Calculated properties

r2SCAN+rVV10 gives an ultrathin sheet of rhombohedral antimony selenide (R-3m, rhombohedral) (1 layer) a CBM depth below vacuum of 4.75 eV. When Sb2Se3 (Pnma) is measured, the electron affinity is 4.15 eV. PBE gives the (010) surface of Sb4SeTe5 (Cm, monoclinic) (4.2 Å film) a CBM depth below vacuum of 3.52 eV. HSE06@PBE gives the (010) surface of Al2B3P5 (Cm, monoclinic) (5.1 Å film) a CBM depth below vacuum of 4.73 eV. PBE+D3 gives the (11-20) surface of Hg2SeTe (R3m, rhombohedral) (4.5 Å film) a CBM depth below vacuum of 3.42 eV.